Computed values

Calculations on rhombohedral CsGeBr3 (cesium germanium bromide) (space group R3m, no. 160) with vdW-DF-cx yield a formation energy of -0.99 eV per atom. Calculations on orthorhombic Sr2Ag2InH4 (strontium silver indium hydride) (space group Immm, no. 71) with r²SCAN yield a volume of 17.5 Å³ per atom.